{"compound": "Ba3Lu2Zn5O11", "space_group": "F-43m, No. 216", "method": "r²SCAN", "energy above hull (E_hull) [meV/atom]": 0.0, "E_coh [eV per atom]": 5.07, "ρ_calc [g/cc]": 6.90}
{"compound": "Sr2YPd4Sb3", "space_group": "P-4m2", "method": "r²SCAN", "volume [A^3/atom]": 23.9}
{"compound": "MgMnAu2O6", "space_group": "C2/c, No. 15", "method": "r2SCAN+U shifted to the HSE06 gap", "zero-frequency electronic refractive index": 2.52, "high-frequency dielectric constant": 6.34, "589 nm refractive index": 2.76, "optical anisotropy Δn in the long-wavelength limit": 0.529, "birefringence Δn at 589 nm": 0.674, "lowest photon energy with direct absorption coefficient α_dir ≥ 1 μm⁻¹ [eV]": 2.45}
{"compound": "ScFe4P2", "space_group": "P42/mnm", "method": "r²SCAN", "reflectivity for light of wavelength 450 nm [%]": 50, "reflectivity for light of wavelength 550 nm [%]": 47, "reflectivity for light of wavelength 633 nm [%]": 53, "reflectivity for light of wavelength 650 nm [%]": 54}
{"compound": "TlCu2(SeO3)2", "space_group": "P-1, No. 2", "method": "r²SCAN", "Cu atomic magnetic moment μ(Cu) [Bohr magnetons]": 0.37}
{"compound": "BeAl2SiN4", "space_group": "I-42m", "method": "r2SCAN + spin-orbit coupling", "spin-orbit-induced spin splitting in the valence band [meV]": 0.00, "spin splitting Δ_CB [meV]": 0.00}
{"compound": "C12H12N2O4S2", "space_group": "C2/c, No. 15", "method": "HSE06", "calculated E_gap [eV]": 3.37}
{"compound": "AgBrCl6", "space_group": "P-1, No. 2", "method": "r2SCAN+rVV10", "conduction-band effective mass at 9° from [1−10] [mₑ]": 0.17, "electron mass 26° off the a-axis [mₑ]": 2.2, "effective electron mass at 15° to the ab-plane normal [mₑ]": 8.3}
{"compound": "Ba6Ge2NF", "space_group": "P21/c", "method": "HSE06", "calculated E_gap [eV]": 0.79}
{"compound": "Y5Rh6In", "space_group": "Immm, No. 71", "method": "r²SCAN", "remark": "metallic, and in good metals electrons carry most of the heat", "bulk modulus divided by modulus of rigidity": 2.97, "speed of longitudinal sound waves [km s⁻¹]": 4.59, "transverse elastic wave velocity v_t [km s⁻¹]": 2.21, "mean sound velocity v_m [km s⁻¹]": 2.49, "Debye temperature [K]": 276, "glass limit of κ_lat [W m⁻¹ K⁻¹]": 0.70}
{"compound": "RhO(SO4)", "space_group": "C2/c, No. 15", "method": "r²SCAN", "bulk modulus of elasticity [GPa]": 77.2}
{"compound": "LaMg3As3", "space_group": "R-3, No. 148", "method": "r2SCAN+rVV10", "effective mass of electrons [mₑ]": 0.58}
{"compound": "BiCrO4", "space_group": "P2/c, No. 13", "method": "r2SCAN+U+rVV10", "current spin polarization [%]": 100}
{"compound": "Ti3VGa2C2", "space_group": "P3m1, No. 156", "method": "r²SCAN", "formation energy from the elements [eV per atom]": -0.78}
{"compound": "BaZnZr2N4", "space_group": "Cmcm", "method": "r²SCAN", "density of states effective mass for electrons [mₑ]": 0.60, "conduction band effective density of states N_c at 300 K [cm⁻³]": 1.2e+19, "gap to the next-higher conduction band [eV]": 0.32, "m_h* [mₑ]": 1.5, "hole density-of-states effective mass [mₑ]": 2.7, "effective density of states at the valence band edge at 300 K [cm⁻³]": 1.1e+20}
{"compound": "C6H5F", "space_group": "P43212", "method": "r2SCAN+rVV10", "C–H nearest-neighbor distance [Å]": 1.08, "C–F nearest-neighbor distance [Å]": 1.36}